compound & symmetry & system & functional & Bader charge of Ge (ground state) [e] & change in the Bader charge of Ge (from the perfect crystal) [e] \\
\hline
rutile GeO2 & P42/mnm & Ga on Ge's site, charge -1, atom: Ge with 6 O at 1.85 to 1.92 Å, 2.9 Å from the defect & DFT-r2SCAN & 2.59 & 0.01 \\
diamond-cubic Ge & Fd$\bar{3}$m & F$_{\mathrm{i}}$–N$_{\mathrm{Ge}}$ pair, at the measured lattice, charge 0, atom: Ge with 1 N at 1.96 Å and 3 Ge at 2.44 to 2.54 Å, 2.0 Å from the defect & DFT-r2SCAN & 0.57 & 0.57 \\